Simulation summary

Within HSE06-D3(BJ)//r²SCAN+rVV10, the etch step (*Ge)(*Si)(*SiH)SiH + HCl(g) → (*Si)(*SiH)SiHCl + *GeH (HCl breaking the Si-Ge back bond; Ge in place of one of the site's Si neighbours) on Si(100)-(2×1) slab fully H-capped at the dimers, one H per dimer atom (1.18 nm² cell) (remark: r2SCAN+rVV10 missed its lab check on barriers; a lower path may exist) is found to have an activation barrier (from the adsorbed state) of 1.44 eV, a transition-state energy (relative to the separated reactants) of 1.21 eV, a reverse barrier of 1.27 eV and an overall barrier (largest rise from any state to a later one) of 1.44 eV. The etch step (*O)SiF3 + NH3(g) → *OH + SiF3(NH2)(g) (NH3 breaking the last Si-O back bond; once the site has reacted with 2 HF) on α-cristobalite SiO2(101) with 4.9 single silanols per nm² (1.63 nm² cell) was studied in RPBE//r²SCAN+rVV10 (remark: r2SCAN+rVV10 missed its lab check on barriers; a higher saddle may lie on the way; a lower path may exist), where its activation barrier (from the adsorbed state) equals 1.29 eV, its transition-state energy (relative to the separated reactants) equals 0.99 eV, its reverse barrier (from the adsorbed products) equals 0.79 eV and its overall barrier (largest rise from any state to a later one, desorption included) equals 1.29 eV.